Simulation summary

NiAuSn4 (101) surface [P4/mmm, no. 123], 3.7 Å thick layer by r2SCAN meta-GGA → calculated band-gap energy 0.00 eV
Mg3Pt7 [C2/m] by HSE06 hybrid DFT → calculated band-gap energy 0.00 eV
MgRuRhSi [F-43m, no. 216] by DFT (PBEsol) → calculated band-gap energy 0.00 eV
Pt3In2Sb (010) surface [Cmcm, no. 63], 3.5 Å thick layer by r2SCAN meta-GGA → calculated band-gap energy 0.00 eV
Ca2ZrO4 [Pbam], (010) surface, 14.7 Å film by HSEsol → calculated band-gap energy 4.75 eV
La4YAl3O12 [P-1, no. 2] by HSE06 hybrid DFT → calculated band-gap energy 5.91 eV
Co3Al4 [R3m, no. 160] by HISS → calculated band-gap energy 0.00 eV
BaSrIn [F-43m] by HSE06 hybrid DFT → calculated band-gap energy 0.00 eV
Hf6CoPd2 (010) surface [Amm2, no. 38], 6.9 Å thick layer by r2SCAN+rVV10 → calculated band-gap energy 0.00 eV
Th2N2Se (11-20) surface [P-3m1, no. 164], 4.0 Å thick layer by DFT (PBEsol) → calculated band-gap energy 1.44 eV
MgPdF4 [Cmmm], (010) surface, 6.7 Å film by PBEsol+DMFT → calculated band-gap energy 3.35 eV
HfPd2Au6, (100)-oriented film, ~12 Å thick, indexed on the ordered crystal's axes, outermost Au replaced by Ag by HSE06 hybrid DFT → calculated band-gap energy 0.00 eV
HfZrTiTe3Se3 [Cm] by r2SCAN+D3(BJ) → calculated band-gap energy 0.00 eV
InPd4Sb3 (100) surface [Imm2, no. 44], 8.1 Å thick layer by r2SCAN+rVV10 → calculated band-gap energy 0.00 eV
ordered Cd0.8Hg0.2Se0.2Te0.8 [I-4, no. 82] by HSE06 hybrid DFT → calculated band-gap energy 1.14 eV
MgCdZn4O6 [C2/m, no. 12] by DFT (PBEsol) → calculated band-gap energy 0.84 eV
ordered Ga0.6Al0.4Sb (100) surface [C2, no. 5], 4.8 Å thick layer by HSE06 hybrid DFT → calculated band-gap energy 0.18 eV [measured: Ga0.6Al0.4Sb (alloy, F-43m): band gap 1.16 eV (300 K, cast ingot, p-type 8.6e17 to 2.8e18 cm-3, optical)]
Mg3Hf2TaN6 [C2/m], (100) surface, 13.3 Å film by HSE06 hybrid DFT → calculated band-gap energy 0.00 eV
Co8Al (001) surface [I4/mmm, no. 139], 5.2 Å thick layer by HSE06 hybrid DFT → calculated band-gap energy 0.00 eV
ReFe [Pmma, no. 51] by HSE06 hybrid DFT → calculated band-gap energy 0.00 eV
Cd2In2O5 (11-20) surface [R3m, no. 160], 7.1 Å thick layer by HSEsol+SOC → calculated band-gap energy 1.88 eV
RbK2OsO4 [I-4m2], (100) surface, 6.3 Å film by r2SCAN meta-GGA → calculated band-gap energy 0.43 eV
Ta2Mo [C2/m, no. 12] by HSEsol → calculated band-gap energy 0.00 eV
Hf2NiP (010) surface [P21/m, no. 11], 5.3 Å thick layer by PBEsol+DMFT → calculated band-gap energy 0.00 eV
Fe4Co3Pd (110) surface [I41/amd, no. 141], 10.2 Å thick layer by r2SCAN meta-GGA → calculated band-gap energy 0.00 eV
WMo2S5Te [Cm, no. 8], 2D sheet, 2-layer stack by MGGAC → calculated band-gap energy 0.75 eV
ScZr3Ru4 (10-10) surface [R-3m, no. 166], 6.6 Å thick layer by HSEsol → calculated band-gap energy 0.00 eV
Ta2MoN3 (10-10) surface [P-62m, no. 189], 13.4 Å thick layer by HSE06 hybrid DFT → calculated band-gap energy 0.00 eV
ordered In0.5GaAl0.5O3 (001) surface [C2/c, no. 15], 10.4 Å thick layer by r2SCAN+rVV10 → calculated band-gap energy 2.11 eV
Co5Pd (10-10) surface [P-3m1, no. 164], 8.8 Å thick layer by HISS → calculated band-gap energy 0.00 eV
LiLa2O3H [Immm], (010) surface, 3.7 Å film by BLYP+D3 → calculated band-gap energy 3.82 eV
MgTiO3 (100) surface [P-1, no. 2], 5.0 Å thick layer by HSE06 hybrid DFT → calculated band-gap energy 5.20 eV [measured: bulk MgTiO3 (geikielite, R-3): band gap 3.7 eV]